Computed values

According to DFT-r2SCAN, an O atom (bonded to 3 Ga; 1.99 Å from the defect) at interstitial H (charge +1; as a hydroxyl; nearest metals Ga at 2.4 Å, Ga at 2.4 Å, Ga at 2.8 Å, Zn at 3.0 Å and Ga at 3.1 Å) in a-InGaZnO (In:Ga:Zn = 1:4:1) (remark: not checked against measurements; a learned potential made the glass; without the cell's charged background, about 0.2 eV higher per unit of positive charge; with the core hole its sign may differ) has an initial-state O 1s core-level binding energy shift relative to the O average in the defect-free film of 0.04 eV and an initial-state O 1s core-level binding energy shift relative to the same atom in the defect-free structure of 0.34 eV.

According to r²SCAN-D4//ωB97X-D3(BJ), the gas-phase ion-pair formation e⁻ + ScH(NMe2)2 → Sc(NMe2)2⁺ + H⁻ + e⁻ (remark: not checked against measurements) has a 0 K thermochemical limit for the reaction of 7.64 eV.

At the LAK on r²SCAN geometries level, an In atom (bonded to 5 O; 2.68 Å from the defect) at interstitial H (charge -1; as H on metal; nearest metals In at 1.9 Å, In at 1.9 Å, Zn at 2.3 Å, In at 2.7 Å and Ga at 3.3 Å) in a-InGaZnO (In:Ga:Zn = 3:2:1) (remark: such values missed their lab check, which had only other elements; a learned potential made the glass; usually not the lowest form at this charge) shows a QCC C_Q for In-115 of 209 MHz.

According to rev-vdW-DF2, near-surface diffusion of S away from the bulk in Ni/Si-terminated NiSi(111) (lattice parameters b < a < c, 1.3 S atoms per nm², most stable site 2.15–4.3 Å deep → most stable site 0–2.15 Å deep) (remark: not checked against measurements; a host atom moved far off its site; metastable, as a structure with a displaced host atom lies over 1 eV lower; the saddle leads to a state with a displaced host atom; not the effective barrier, as the route passes a lower minimum that would trap the atom) has an energy of the saddle point relative to the starting site, without zero-point energy of 0.01 eV.

At the DFT-HSE06 level, a Si vacancy with added 4 H near the interface of SiO2 on the polar faces of 4H-SiC (in the 4H-SiC, 0.7 Å away from interface 1 with SiO₂, Si face (0001)) (remark: one site in one model; the defect moves or rebonds away from this site; includes a wider rearrangement of the stack; not checked against measurements) shows a binding energy (positive if bound) relative to 4 separate atoms of interstitial H 7.0 Å into the 4H-SiC (Fermi level at the VBM of 4H-SiC) of 5.41 eV and a binding energy (positive if bound) relative to 4 separate atoms of interstitial H 7.0 Å into the 4H-SiC (Fermi level at mid-gap of 4H-SiC) of 14.42 eV.

According to rev-vdW-DF2, the (10-11) face of ruthenium with one phosphorus atom incorporated substitutionally in its first atomic layer (remark: this method missed its lab check on pure metals) has a substitutional impurity formation energy (μ_P set by gaseous PH₃ minus 3/2 H₂, μ_Ru by bulk solid Ru) of -2.13 eV and a ΔE_seg (this site minus the equivalent site at 4.4 Å depth) of -2.33 eV.

According to RPBE//r²SCAN+rVV10, the etch step F2(g) → F (on a further H) + F (on a further Si), with the surface's N-Si and Si-N and N-H and Si-N parted, which frees HF, with the surface's N-Si, N-Si and N-N formed (the first reaction of F2 near the Si-N back bond (to *NH) of (*N)2(*NH)SiF) on amorphous Si₃N₄ with F and NH surface densities of 4.3 and 4.3 nm⁻², respectively (at a site with one Si that starts bonded to F at 1.59, N at 1.69, N at 1.80 and N at 1.84 Å, 1.16 nm² cell) (remark: not checked against measurements; its edge-sharing tetrahedra may be unusually reactive; one patch of a glass that a learned potential made; one site of one small amorphous model; other bonds change too; the surface is metastable, as it has a lower form) has an energy of reaction (infinitely separated reactants to product) of -3.48 eV.

According to ωB97M-V without VV10//ωB97X-D3(BJ), gaseous YCl2(NHtBu) (name: (tert-butylamido)dichloroyttrium) has a dipole moment of 3.51 D.

According to PBEsol ΔSCF on r²SCAN+rVV10 geometries, a C atom (in a molecule with no bond to the surface; bonded to 3 H and C; C-C 1.53 Å) of intact adsorbed 2,2,6,6-tetramethyl-3,5-heptanedione (enol) on α-cristobalite SiO₂ (101) with a trimethylsiloxy grafting density of 2.4 nm⁻² and a surface OH density of 2.4 nm⁻² (at a coverage of 0.61/nm²) (remark: not checked against measurements; one of several forms of this termination) has a core-level C 1s binding-energy shift (relative to C bonded to 3 H and C in gaseous Hthd, a mean over 3 such atoms) of -0.90 eV.

At the r²SCAN+rVV10 level, the reaction O-ZnCl* + H2O → O-Zn(OH)* + HCl (co-reactant's ligand exchange; following O-H* + ZnCl2 → O-ZnCl* + HCl; the grafted Zn is bonded to one O and one OH of the surface) on amorphous InGaZnO4 with 6.9 OH per nm² (1.16 nm² cell) (remark: this method missed its lab check on barriers; a lower path may exist; no saddle was found; one patch of a glass that a learned potential made) shows an activation energy from the adsorbed state of 2.49 eV.

At the PBE0-D3(BJ)/SMD//B3LYP-D4 with no outer waters level, the aqueous conversion of [Co(C5H7NO4)(H2O)3] (octahedral, quartet, ligand bound by 1 amine N and 2 carboxyl O) to [Co(C5H7NO4)(H2O)4] (octahedral, quartet, ligand bound by 1 amine N and 1 carboxyl O) (balanced by liquid water; ligand, in any protonation state: L-glutamate) (remark: not checked against measurements) shows a standard-state Gibbs free energy change (25 °C) of 25.8 kJ mol⁻¹.

At the RPBE//rev-vdW-DF2 level, acetylacetonate release IrO(acac)* → IrO* + acac* on iridium (100) (acac: acetylacetonate) (remark: this method puts whole depositions too far uphill) shows an energy change of the surface reaction, each species adsorbed on its own of -1.41 eV.